Computed values

Calculations on TiNb2Mo3 (space group P4/mmm) with r2SCAN meta-GGA yield a density of states within about 0.4 eV of the Fermi level of 1.027 states/eV per atom.
With optPBE-vdW, we obtain for Pt substituting for Pd (9-fold site) in Pd3Pb2Te2 (space group Pmmn) (1 in 12) a density of states within about 0.4 eV of the Fermi level of 0.326 states/eV per atom.
Calculations on a (001)-cut slab of CaIn2Ir4Sn4 (roughly 14 angstroms thick, using the ordered phase's crystallographic axes, outermost tin atoms replaced by gallium) with HSE06 hybrid DFT yield a density of states within about 0.2 eV of the Fermi level of 0.287 states/eV per atom.
With MACE-MPA-0 (machine-learned potential), we obtain for the Zn_Nb defect in Nb (space group No. 229) (1 out of 32) a substitution energy of 0.11 eV.
With DFT (PBEsol), we obtain for a (100) film of Ta2WMo6 (about 12 Å thick (on the ordered crystal's own axes), with Nb for the outermost Mo) a mean distance to the nearest neighbour of 2.656 Å, a height between the outermost atoms of 11.21 Å and a distance from a replaced site to the nearest atom of the rest of the film of 2.614 Å.
With MS-PBEl, we obtain for the neutral Vac_Zr defect in BaZrWN4 (space group No. 11) (28 atoms per supercell, pure elements as reference) (remark: doubtful: it includes the strain energy of another functional's geometry) a formation energy of 9.81 eV.
With DFT (PBEsol), we obtain for the O_N defect (site 2 of 2) in beta-Ta2N (1 out of 9) a substitution energy of -0.17 eV.
Calculations on Nb4W2Mo3 (space group No. 164) with DFT (PBEsol) yield an elastic constant C33 of 352.9 GPa, an elastic constant C44 of 117.0 GPa, a Poisson's ratio (Hill average) of 0.323, a longitudinal speed of sound in a polycrystal of 5.672 km/s, a transverse speed of sound in a polycrystal of 2.900 km/s and an elastic Debye temperature of 381.6 K.
With HSE06 hybrid DFT, we obtain for InSnBr3 (10-10) (space group No. 148) (4.5 Å thick layer) a computed band gap of 3.62 eV.
With DFT (PBEsol), we obtain for GaSO3H (space group No. 2) an elastic Debye temperature of 260.6 K.
Calculations on Ru4Ir4Co (110) (space group No. 139) (11.3 Å thick layer) with DFT (PBEsol) yield a mean distance to the nearest neighbour of 2.575 Å, a distance between the film's outermost nuclei of 9.290 Å and a shortest distance between two atoms of 2.554 Å.
Calculations on Hf2Ti2Ni4Si3Ge (space group Cm) with DFT (PBEsol) (remark: doubtful) yield a hole mass (harmonic mean over directions) of 0.880 m_e.
With DFT (PBEsol), we obtain for the W_Cd defect in stannite Cu2CdSiTe4 (1 out of 4) a substitution energy of 3.94 eV.
Calculations on a neutral Ga vacancy (site 2 of 5) in Ga8AsSb7 (space group Amm2) (32-atom cell, from the pure elements) with MACE-MPA-0 (machine-learned potential) yield a formation energy of 1.31 eV.
Calculations on Sc4Pd2AuIn (space group R-3m) with HSE06 hybrid DFT yield a density of states within about 0.4 eV of the Fermi level of 0.523 states/eV per atom.
Calculations on the neutral Al_B defect in GaAlBP3 (space group No. 156) (54 atoms per supercell, pure elements as reference) with PET-OMat-S (machine-learned potential) yield a formation energy of -1.92 eV.
Calculations on LiF2H (space group No. 194) with mBEEF yield a computed widest gap near the Fermi level of 9.476 eV and a computed gap between filled and empty levels of 9.476 eV.
With HSE06 hybrid DFT, we obtain for double perovskite Sr2CoNbO6 (space group No. 225) a computed widest gap near the Fermi level of 3.814 eV and a computed gap between filled and empty levels of 3.814 eV.
With r2SCAN meta-GGA, we obtain for Zr2TiPd5 (space group I4/mmm) a density of 9.395 g/cm³, a mean distance to the nearest neighbour of 2.731 Å, a lattice constant a of 4.816 Å, a lattice constant c of 23.24 Å, a mean distance from Ti to its 14 nearest neighbours of 2.994 Å and a mean distance from Zr to its 14 nearest neighbours of 3.003 Å.
Calculations on the Ir_Co defect in Rb2RhCo2S4 (space group No. 69) (1 out of 8) with GW (G₀W₀@r2SCAN) yield a computed widest gap near the Fermi level of 0.865 eV and a computed gap between filled and empty levels of 0.865 eV.
Calculations on the neutral Vac_P defect in ThP2S6 (space group No. 84) (36 atoms per supercell, pure elements as reference) with MACE-MPA-0 (machine-learned potential) yield a formation energy of 2.85 eV.
Calculations on vanadium at the Cu position in stannite-type Cu2ZnSnSe4 (1 out of 8) with DFT (PBEsol) yield a substitution energy of 0.73 eV.
With r2SCAN+rVV10, we obtain for the Zn_S defect in hexagonal GaS (with 25% zinc) a mean distance from the doped site to its 3 nearest neighbours of 2.448 Å and a change in volume per atom of -3.675 %.
With HSE06 hybrid DFT, we obtain for the Y_Sc defect (site 1 of 4) in Sc9ZrIn2 (space group No. 123) (1 out of 18) a density of states within about 0.4 eV of the Fermi level of 0.976 states/eV per atom.